First-principles data

Formula, Symmetry, Case, Method, Remark, Result
Zn2GeO4 (zinc orthogermanate), R-3, valence-band holes, r2SCAN+SOC, "The holes are so heavy that they may hop rather than move in bands, which the calculation assumes", Seebeck coefficient at 900 K and a carrier concentration of 1e+18 cm⁻³ 850 μV/K; Seebeck coefficient at 900 K and a carrier concentration of 1e+19 cm⁻³ 652 μV/K; Seebeck coefficient at 900 K and a carrier concentration of 1e+20 cm⁻³ 454 μV/K; Seebeck coefficient at 900 K and a carrier concentration of 1e+21 cm⁻³ 254 μV/K
TlPd3O4, Fm-3m, conduction electrons, r2SCAN+SOC, "The undoped crystal's own electrons and holes change the coefficient by 10 μV/K or more up to 10¹⁸ per cm³ at 900 K, and the second set's often at heavier doping and lower temperature too. Those values hang on the gap, and on giving electrons and holes the same relaxation time. r2SCAN usually makes a gap too narrow. HSE06 gives these bands a gap of 1.96 eV", Seebeck coefficient at 900 K and a carrier concentration of 1e+18 cm⁻³ -695 μV/K; Seebeck coefficient at 900 K and a carrier concentration of 1e+19 cm⁻³ -594 μV/K; Seebeck coefficient at 900 K and a carrier concentration of 1e+20 cm⁻³ -402 μV/K; Seebeck coefficient at 900 K and a carrier concentration of 1e+21 cm⁻³ -235 μV/K
kesterite-type copper zinc tin selenide, -, conduction electrons, r2SCAN+SOC, "The undoped crystal's own electrons and holes change the coefficient by 10 μV/K or more up to 10¹⁸ per cm³ at 300 K, up to 10¹⁹ at 600 K and up to 10¹⁹ at 900 K, and the second set's often at heavier doping and lower temperature too. Those values hang on the gap, and on giving electrons and holes the same relaxation time. r2SCAN usually makes a gap too narrow. HSE06 gives these bands a gap of 0.75 eV", Seebeck coefficient at 900 K and a carrier concentration of 1e+18 cm⁻³ -79 μV/K; Seebeck coefficient at 900 K and a carrier concentration of 1e+19 cm⁻³ -114 μV/K; Seebeck coefficient at 900 K and a carrier concentration of 1e+20 cm⁻³ -148 μV/K
SrGeF6 (strontium hexafluorogermanate), R-3, conduction electrons, r2SCAN+SOC, -, Seebeck coefficient at 900 K and a carrier concentration of 1e+18 cm⁻³ -578 μV/K; Seebeck coefficient at 900 K and a carrier concentration of 1e+19 cm⁻³ -381 μV/K; Seebeck coefficient at 900 K and a carrier concentration of 1e+20 cm⁻³ -193 μV/K; Seebeck coefficient at 900 K and a carrier concentration of 1e+21 cm⁻³ -58 μV/K